First-principles data

With r2SCAN+SOC, we obtain for orthorhombic TlAgS (Pnma) a directionally averaged hole effective mass (harmonic mean) of 0.929 m₀. With DFT (PBEsol), we obtain for Pb6S5Se (Amm2) (at 1 GPa) (remark: doubtful) a directionally averaged hole effective mass (harmonic mean) of 0.181 m₀. Calculations on tetragonal PbHfSr₂O₆ (P4/mmm) with DFT (PBEsol) (remark: doubtful) yield a directionally averaged hole effective mass (harmonic mean) of 0.589 m₀. With AM05, we obtain for InAuS3 (Cc) (+0.75% biaxial strain in the (001) plane) (remark: doubtful) a directionally averaged hole effective mass (harmonic mean) of 1.259 m₀. With r2SCAN meta-GGA, we obtain for rhombohedral ordered CdS₀.₅Se₀.₅ (R3m) a directionally averaged hole effective mass (harmonic mean) of 0.312 m₀. With DFT (PBEsol), we obtain for tetragonal In₂BAlN₄ (I-4) ((001) plane strained biaxially by +2%, remaining dimensions unchanged) (remark: doubtful) a directionally averaged hole effective mass (harmonic mean) of 1.043 m₀. Calculations on tetragonal AlB₃N₄ (P-4m2) with GFN1-xTB (tight binding) (remark: doubtful) yield a directionally averaged hole effective mass (harmonic mean) of 1.509 m₀. Calculations on monoclinic magnesium metagermanate (C2/m) (+1.5% [100] uniaxial strain) with DFT (PBE) yield a directionally averaged hole effective mass (harmonic mean) of 3.084 m₀, a total energy per atom referenced to zero strain of 0.833 meV/atom and an applied uniaxial stress (σ > 0 for tension) of 1.547 GPa.